Calculations on Mo((CH3)3CN)2Cl2 adsorbed on Mo(110) precovered with 6.8 N per nm² (supercell area of 1.75 nm²) with optB88-vdW//rev-vdW-DF2 (remark: the same calculation in rev-vdW-DF2 missed its lab check on clean surfaces; the surface itself rearranges; the layer rearranges into a higher form than its reference, and a lower one may exist; it may split as it lands; an adsorbed state may be short-lived) yield a shift in adsorption energy vs. the clean surface (positive if weaker) of 2.14 eV.

Calculations on CH₂* on Ru(0001) at an EtCp precoverage of 1.9 nm⁻² (supercell area of 1.59 nm²) with RPBE//rev-vdW-DF2 (remark: the same calculation in rev-vdW-DF2 missed its lab check on clean surfaces; the clean surface's cell may differ in width) yield a shift in adsorption energy vs. the clean surface (positive if weaker) of 0.23 eV.